Calculated properties

Compound	Symmetry	Case	Theory	Remark	Result
SrSn₅	Immm, no. 71	-	DFT (PBEsol)	-	N(E) within ~0.2 eV of EF 0.461 states/eV per atom
BaAsF	Cmcm, no. 63	-	HISS+SOC	-	calculated band gap Eg 0.00 eV
K4Hf3TiS8	R-3m	-	MS0	-	N(E) within ~0.4 eV of EF 0.457 states/eV per atom
RhClI₂	C2/m, no. 12	sheet, number of layers: 2	r2SCAN+D3(BJ)	doubtful	hole effective mass mh* harmonically averaged over directions 3.632 m_e